an O vacancy near the interface of SiO2 on the polar faces of 4H-SiC (model 3), 3.2 Å into the amorphous SiO2 from interface 1, the Si face, (0001), of 4H-SiC against SiO2, at a site bonded to 2 Si by HSE06 (remark: one site in one model; this method missed its lab check) → trap energy ET − EV for the +2/0 transition, with EV of 4H-SiC 0.00 eV, EC − ε(+2/0) of 4H-SiC 3.14 eV, (+2/0) charge transition level above the VBM of amorphous SiO2 2.61 eV, conduction band minimum of amorphous SiO2 minus the (+2/0) charge transition level 4.86 eV